First-principles data

Crystal  Space group  Case  Theory  Remark  Result
intermetallic LaCo3Cu2  P6/mmm, hexagonal  -  HSE06 hybrid DFT  doubtful: the average over energy may be far from the value at the Fermi level itself, and can even change the other way  near-Fermi-level density of states (DOS, window half-width ≈ 0.4 eV) 0.282 states/eV per atom
intermetallic HfSc3Ta4Ga4  I4mm, tetragonal  uniaxially strained by -3% along [100]  DFT-LDA  -  near-Fermi-level density of states (DOS, window half-width ≈ 0.4 eV) 0.782 states/eV per atom
In4As3N  Pm-3m  -  rev-vdW-DF2  -  near-Fermi-level density of states (DOS, window half-width ≈ 0.4 eV) 0.538 states/eV per atom
Ti6NbMoC4 (titanium niobium molybdenum carbide)  R3m, rhombohedral  -  HSE06 hybrid DFT  -  near-Fermi-level density of states (DOS, window half-width ≈ 0.4 eV) 0.484 states/eV per atom
ordered TaSe0.75S1.25  P3m1, trigonal  fixed Pd4Se3S5 cell  r2SCAN+D3(BJ)  -  near-Fermi-level density of states (DOS, window half-width ≈ 0.4 eV) 0.602 states/eV per atom
Ba2Ga3Si (barium gallium silicide)  P6/mmm, hexagonal  (11-20) in-plane biaxial strain of -3%  rSCAN  -  near-Fermi-level density of states (DOS, window half-width ≈ 0.4 eV) 0.441 states/eV per atom
ordered IrSi1.5Ge0.5  Pm, monoclinic  -  r2SCAN meta-GGA  -  near-Fermi-level density of states (DOS, window half-width ≈ 0.4 eV) 0.330 states/eV per atom; max. Γ phonon freq. (computed cell) 453.4 cm-1; mixing energy relative to IrGe2 and IrSi2 in the Pnnm structure -3.242 meV per atom
TaNbRu3  Cmcm  -  HSEsol+SOC  -  near-Fermi-level density of states (DOS, window half-width ≈ 0.4 eV) 0.383 states/eV per atom; mixing energy relative to Ta2Ru3 and Nb2Ru3 in the I4/mmm structure -1.131 meV per atom
LaAuZn2In  F222  -  GGA-PBEsol  -  near-Fermi-level density of states (DOS, window half-width ≈ 0.4 eV) 0.635 states/eV per atom
LuWO4 (lutetium tungsten oxide)  P2/c, monoclinic  pressure: 20 GPa  GGA-PBEsol  -  near-Fermi-level density of states (DOS, window half-width ≈ 0.4 eV) 0.463 states/eV per atom
intermetallic Pt9CdIn2  P-3m1, trigonal  -  rSCAN  -  near-Fermi-level density of states (DOS, window half-width ≈ 0.4 eV) 0.722 states/eV per atom
L10 IrMn  P4/mmm, tetragonal  -  r2SCAN+SOC  -  near-Fermi-level density of states (DOS, window half-width ≈ 0.4 eV) 1.071 states/eV per atom; highest spin moment of any atom 3.403 μB; maximum absolute site-resolved orbital moment m_orb 0.093 μB
ordered VS0.5Te1.5  P-3m1, trigonal  -  r2SCAN meta-GGA  -  near-Fermi-level density of states (DOS, window half-width ≈ 0.4 eV) 0.319 states/eV per atom; degree of spin polarisation around E_F 37.01 %; highest spin moment of any atom 1.192 μB
HfTi3Zr4N2 (hafnium titanium zirconium nitride)  Fmmm, orthorhombic  -  optB86b-vdW  -  near-Fermi-level density of states (DOS, window half-width ≈ 0.4 eV) 0.972 states/eV per atom
HfTi2CN  Imm2  -  r2SCAN-L  -  near-Fermi-level density of states (DOS, window half-width ≈ 0.4 eV) 0.428 states/eV per atom; mixing energy relative to HfTi2N2 and HfTi2C2 in the Immm structure -24.08 meV per atom
Ge3Se4  Pbam  -  GGA-PBEsol  -  near-Fermi-level density of states (DOS, window half-width ≈ 0.4 eV) 0.257 states/eV per atom